{"formula": "Y6Fe2In intermetallic", "sg": "#71", "xc": "r2SCAN meta-GGA", "Fermi-level DOS projected onto Y 4d orbitals (per eV per Y atom)": 0.71, "Fermi-level DOS projected onto Fe 3d orbitals (per eV per Fe atom)": 0.55, "Fermi-level DOS projected onto In 5s orbitals (per eV per In atom)": 0.031, "Fermi-level DOS projected onto In 5p orbitals (per eV per In atom)": 0.29}
{"formula": "SrPd12 intermetallic", "sg": "#139", "xc": "r2SCAN meta-GGA", "bulk resistivity times mean free path along the axis where the product is largest [×10⁻¹⁶ Ω m²]": 13.5}
{"formula": "GaHO14P4Ra2", "sg": "#2", "xc": "r2SCAN meta-GGA", "volume per atom [A^3/atom]": 13.2}
{"formula": "Sc2Pd2Sn intermetallic", "sg": "#166", "xc": "r2SCAN meta-GGA", "λ_dip (reflectance) [nm]": 470, "reflectance at the dip minimum [%]": 47}
{"formula": "Ag5Ga7 intermetallic", "sg": "#12", "xc": "r2SCAN meta-GGA", "E_form [eV atom⁻¹]": 0.12}
{"formula": "Ce4Cl4O3", "sg": "#25", "xc": "r²SCAN+U", "number of electrons in occupied 5d states per Ce atom": 1.4, "normalized first moment of the occupied Ce 5d projected density of states about the VBM [eV]": -4.58, "number of electrons in occupied 4f states per Ce atom": 1.2, "normalized first moment of the occupied Ce 4f projected density of states about the VBM [eV]": -1.36, "number of electrons in occupied 2p states per O atom": 4.7, "normalized first moment of the occupied O 2p projected density of states about the VBM [eV]": -5.09}
{"formula": "Cu5Au6Ga", "sg": "P2/m", "xc": "r2SCAN meta-GGA", "mean Bader effective charge QB of Cu [e]": 0.36, "mean Bader effective charge QB of Au [e]": -0.42, "mean Bader effective charge QB of Ga [e]": 0.75}
{"formula": "RuRhSn4 intermetallic", "sg": "#140", "xc": "r2SCAN meta-GGA", "electric field gradient (EFG) Vzz at tin nuclei [×10²¹ V/m²]": -9.60, "Sn-site field-gradient asymmetry parameter": 0.65}
{"formula": "yttrium cobalt silicide (Y5Co2Si)", "sg": "#140", "xc": "r2SCAN meta-GGA", "volume scaling exponent of the magnetic moment": 1.83, "bulk modulus of elasticity [GPa]": 62.5}
{"formula": "C13H10N4", "sg": "Cc", "xc": "r²SCAN with spin–orbit coupling", "SOC-induced valence-band spin splitting [meV]": 0.00, "SOC-induced conduction-band spin splitting [meV]": 0.00}
{"formula": "Sc3Ir2Sn3 intermetallic", "sg": "#189", "xc": "r2SCAN meta-GGA", "λ_dip (reflectance) [nm]": 510, "reflectance at the dip minimum [%]": 48}
{"formula": "GaLaOS2", "sg": "#29", "xc": "r2SCAN meta-GGA", "electric field gradient (EFG) Vzz at lanthanum nuclei [×10²¹ V/m²]": 12.4, "La-site field-gradient asymmetry parameter": 0.03, "magnitude of the La quadrupole coupling constant [MHz]": 61.5, "highest NQR transition frequency for La [MHz]": 13.2, "electric field gradient (EFG) Vzz at gallium nuclei [×10²¹ V/m²]": -9.31, "Ga-site field-gradient asymmetry parameter": 0.23}
{"formula": "sodium rhenium oxide (Na5ReO6)", "sg": "#12", "xc": "r2SCAN meta-GGA", "electron effective mass mn* (density of states) [m_e]": 3.5, "Nc at 300 K [cm⁻³]": 1.7e+20, "energy of the next conduction band above the lowest one [eV]": 0.14, "hole effective mass [m_e]": 16, "hole density-of-states effective mass [m_e]": 27, "VB effective density of states at 300 K [cm⁻³]": 3.6e+21}
{"formula": "B4NiO10Sc2", "sg": "#14", "xc": "r²SCAN+U", "elastic stiffness C11 [GPa]": 396, "elastic stiffness C12 [GPa]": 104, "elastic stiffness C13 [GPa]": 104, "elastic stiffness C22 [GPa]": 364, "elastic stiffness C23 [GPa]": 133, "elastic stiffness C33 [GPa]": 462}
{"formula": "Eu2I2Te", "sg": "#166", "xc": "r²SCAN+rVV10", "normalized first moment of the occupied Te 5p projected density of states about the VBM [eV]": -3.23, "number of electrons in occupied 5p states per I atom": 5.3, "normalized first moment of the occupied I 5p projected density of states about the VBM [eV]": -3.82}
{"formula": "MgTi3Ir4", "sg": "R-3m", "xc": "r2SCAN meta-GGA", "free-carrier plasma frequency [eV]": 3.33, "rms band velocity at the Fermi level [×10⁵ m/s]": 2.95, "figure of merit ρ0λ [×10⁻¹⁶ Ω m²]": 14.4, "ωp,min [eV]": 3.25, "largest principal plasma frequency [eV]": 3.36, "ρ × λ (best axis) [×10⁻¹⁶ Ω m²]": 14.1}
{"formula": "GeNa2O6Te", "sg": "#163", "xc": "r2SCAN meta-GGA", "magnitude of the O quadrupole coupling constant [MHz]": 6.60, "highest NQR transition frequency for O [MHz]": 1.82}
{"formula": "HfIrPd2 intermetallic", "sg": "#123", "case": "193Ir Mössbauer spectroscopy", "xc": "r2SCAN meta-GGA", "Ir isomer shift δ (vs. Ir metal) [mm/s]": 0.38}
{"formula": "K4La3ScS8", "sg": "R-3m", "xc": "r²SCAN+rVV10", "effective mass of conduction electrons within the a–b plane [m_e]": 0.66, "electron effective mass along the c axis [m_e]": 1.2}
{"formula": "tin fluoride (SnF2)", "sg": "#164", "xc": "r²SCAN+rVV10", "effective mass of electrons [m_e]": 0.78}
{"formula": "zinc platinum gold oxide (ZnPt2AuO6)", "sg": "#65", "xc": "r2SCAN meta-GGA", "optical reflectivity R at 450 nm [%]": 31, "optical reflectivity R at 550 nm [%]": 28, "optical reflectivity R at 633 nm [%]": 23, "optical reflectivity R at 650 nm [%]": 23}
{"formula": "Y6ScAl2 intermetallic", "sg": "#12", "xc": "r2SCAN meta-GGA", "volume scaling exponent of the magnetic moment": -0.23, "bulk modulus of elasticity [GPa]": 49.2}
{"formula": "Hf2Ti3As2", "sg": "C2/m", "xc": "r2SCAN meta-GGA", "E_form [eV atom⁻¹]": -0.79}
{"formula": "V3Co4Ga intermetallic", "sg": "#123", "xc": "r2SCAN meta-GGA", "Fermi-level density of states [per eV per atom]": 0.46}
{"formula": "francium rubidium sulfide (FrRbS2)", "sg": "#44", "xc": "r²SCAN+rVV10", "nearest-neighbour spacing d(S–S) [Å]": 2.12, "closest Rb–S contact distance [Å]": 3.35, "closest Fr–S contact distance [Å]": 3.42}
{"formula": "alpha-Al2B2O7Rb2", "xc": "r2SCAN meta-GGA", "electron effective mass mn* (density of states) [m_e]": 0.50, "Nc at 300 K [cm⁻³]": 8.9e+18, "energy of the next conduction band above the lowest one [eV]": 1.04, "hole effective mass [m_e]": 41, "hole density-of-states effective mass [m_e]": 18, "VB effective density of states at 300 K [cm⁻³]": 1.9e+21}
{"formula": "zirconium silver carbide (Zr2AgC)", "sg": "#63", "xc": "r2SCAN meta-GGA", "closest Zr–C contact distance [Å]": 2.27, "nearest-neighbour spacing d(Ag–Ag) [Å]": 2.78}
{"formula": "tantalum tungsten oxide (TaWO5)", "sg": "#15", "xc": "r²SCAN+U shifted to the HSE06 gap", "long-wavelength limit of the optical refractive index n∞": 2.45, "clamped-ion dielectric permittivity ε(∞)": 6.00, "refractive index at 589 nm": 2.62, "double refraction at long wavelengths": 0.439, "birefringence at a wavelength of 589 nm": 0.567, "photon energy hν at the 1 per micron onset of direct absorption [eV]": 2.82}
{"formula": "C10H16O3", "sg": "#4", "xc": "r²SCAN+rVV10", "number of electrons in occupied 2p states per C atom": 2.8, "normalized first moment of the occupied C 2p projected density of states about the VBM [eV]": -4.58, "number of electrons in occupied 1s states per H atom": 0.7, "normalized first moment of the occupied H 1s projected density of states about the VBM [eV]": -4.61, "number of electrons in occupied 2p states per O atom": 4.5, "normalized first moment of the occupied O 2p projected density of states about the VBM [eV]": -3.57}
{"formula": "AgMnOSe", "sg": "#129", "xc": "r2SCAN meta-GGA", "closest Mn–O contact distance [Å]": 2.04, "closest Mn–Se contact distance [Å]": 2.56, "closest Ag–Se contact distance [Å]": 2.68}
{"formula": "NbCoNi4 intermetallic", "sg": "#216", "xc": "r2SCAN meta-GGA", "number of electrons in occupied 4d states per Nb atom": 4.4, "niobium 4d band centre (filled states only, Fermi level at zero) [eV]": -3.05, "number of electrons in occupied 3d states per Co atom": 7.7, "cobalt 3d band centre (filled states only, Fermi level at zero) [eV]": -2.38, "number of electrons in occupied 3d states per Ni atom": 8.8, "nickel 3d band centre (filled states only, Fermi level at zero) [eV]": -2.35}
{"formula": "PbReO4F", "sg": "C2/m", "xc": "r²SCAN+rVV10", "average QTAIM atomic volume of Pb [Å^3]": 21.4, "average QTAIM atomic volume of Re [Å^3]": 12.1, "average QTAIM atomic volume of O [Å^3]": 18.5, "average QTAIM atomic volume of F [Å^3]": 17.6}